Simulation summary

1. the reaction Hf(N(CH3)2)* + H* → Hf* + HN(CH3)2* on Hf/N-terminated HfN(100): rev-vdW-DF2 (remark: the saddle is only one stage's, and another may be higher; DFT didn't follow the whole path) length of the breaking Hf-N bond in the transition state 2.72 Å, N–H distance in the transition state, forming bond 1.04 Å, modulus of the imaginary harmonic frequency of the transition structure on a rigid slab 76 cm^-1, q_ads(TS), net Bader charge 0.26 e, ZPE correction to the forward barrier 0.17 eV